Compound, Case, Functional, Result
the fourth transition state in the aqueous cleavage of the Si-Ge bond of SiF3-Ge(GeH3)3 (a cluster model of SiGe) by HF2⁻, "3 further explicit waters, etchant at 1 mol/L, associative path; at this point: H transfer", ωB97M-V/SMD//B3LYP-D4, q_IAO(central Si) 2.10 e; IAO partial charge of the leaving germanium atom -0.30 e
third transition state in the aqueous cleavage of the Si-Si bond of Si(SiH3)2F-SiH3 (a cluster model of silicon) by water (helped by H3PO4), "3 further explicit waters, etchant at 1 mol/L, associative path; at this point: 2 H transfers", ωB97M-V/SMD//B3LYP-D4, q_IAO(central Si) 1.07 e; IAO partial charge of the leaving silicon atom -0.07 e